Calculated properties

GW (G₀W₀@r²SCAN) gives RbInTe$_2$ in I4/mcm a calculated bandgap energy of 2.34 eV.
DFT-HSE06 gives ZnN$_2$O$_2$F$_4$ in C2/m a calculated bandgap energy of 3.03 eV.